Relaxed structures from a DFT study of the reaction N2H4* → 2 NH2* on Ir(111) precovered with 2.9 PF3 per nm²

They can include metastable forms and reference structures, such as a clean host or a free molecule. Learned potentials proposed many of the starting structures, and made any amorphous part.

A slab (F9Ir96P3), relaxed in rev-vdW-DF2 with the first 64 atoms held:
108
Lattice="10.9144 0 0 -5.4572 9.4522 0 0 0 27.5" pbc="T T F"
Ir 1.364 0.788 6
Ir 4.093 0.788 6
Ir 6.822 0.788 6
Ir 9.55 0.788 6
Ir 0 3.151 6
Ir 2.729 3.151 6
Ir 5.457 3.151 6
Ir 8.186 3.151 6
Ir -1.364 5.514 6
Ir 1.364 5.514 6
Ir 4.093 5.514 6
Ir 6.822 5.514 6
Ir -2.729 7.877 6
Ir 0 7.877 6
Ir 2.729 7.877 6
Ir 5.457 7.877 6
Ir 0 0 8.228
Ir 2.729 0 8.228
Ir 5.457 0 8.228
Ir 8.186 0 8.228
Ir -1.364 2.363 8.228
Ir 1.364 2.363 8.228
Ir 4.093 2.363 8.228
Ir 6.822 2.363 8.228
Ir -2.729 4.726 8.228
Ir 0 4.726 8.228
Ir 2.729 4.726 8.228
Ir 5.457 4.726 8.228
Ir -4.093 7.089 8.228
Ir -1.364 7.089 8.228
Ir 1.364 7.089 8.228
Ir 4.093 7.089 8.228
Ir 0 1.575 10.456
Ir 2.729 1.575 10.456
Ir 5.457 1.575 10.456
Ir 8.186 1.575 10.456
Ir -1.364 3.938 10.456
Ir 1.364 3.938 10.456
Ir 4.093 3.938 10.456
Ir 6.822 3.938 10.456
Ir -2.729 6.301 10.456
Ir 0 6.301 10.456
Ir 2.729 6.301 10.456
Ir 5.457 6.301 10.456
Ir -4.093 8.665 10.456
Ir -1.364 8.665 10.456
Ir 1.364 8.665 10.456
Ir 4.093 8.665 10.456
Ir 1.364 0.788 12.684
Ir 4.093 0.788 12.684
Ir 6.822 0.788 12.684
Ir 9.55 0.788 12.684
Ir 0 3.151 12.684
Ir 2.729 3.151 12.684
Ir 5.457 3.151 12.684
Ir 8.186 3.151 12.684
Ir -1.364 5.514 12.684
Ir 1.364 5.514 12.684
Ir 4.093 5.514 12.684
Ir 6.822 5.514 12.684
Ir -2.729 7.877 12.684
Ir 0 7.877 12.684
Ir 2.729 7.877 12.684
Ir 5.457 7.877 12.684
Ir 0.008 0.009 14.895
Ir 8.185 0.013 14.911
Ir 6.833 2.347 14.909
Ir 1.366 2.372 14.916
Ir 4.096 2.357 14.892
Ir 9.546 2.354 14.911
Ir -2.713 4.722 14.897
Ir 0.011 4.715 14.914
Ir 2.718 4.713 14.91
Ir 5.457 4.718 14.898
Ir -4.081 7.091 14.887
Ir -1.357 7.099 14.913
Ir 1.367 7.089 14.891
Ir 4.091 7.087 14.895
Ir -2.714 9.448 14.908
Ir -0.002 9.444 14.911
Ir 0.023 1.55 17.067
Ir 2.75 1.567 17.066
Ir 5.453 1.587 17.07
Ir -1.373 3.949 17.067
Ir 4.128 3.935 17.073
Ir 6.824 3.955 17.07
Ir -2.736 6.286 17.069
Ir 0.021 6.294 17.07
Ir 2.75 6.313 17.067
Ir 5.47 6.295 17.07
Ir 1.387 8.638 17.065
Ir 4.121 8.636 17.074
Ir -4.103 8.651 17.069
Ir 8.199 1.569 17.295
Ir 1.381 3.933 17.295
Ir -1.351 8.654 17.305
P 8.203 1.547 19.451
P 1.391 3.947 19.452
P -1.372 8.652 19.46
F 7.543 0.337 20.21
F 4.481 0.511 20.232
F 9.576 1.557 20.218
F 1.764 2.631 20.226
F 7.502 2.712 20.237
F 0.066 4.293 20.224
F 2.35 4.931 20.21
F -0.443 7.648 20.234
F -2.712 8.345 20.218
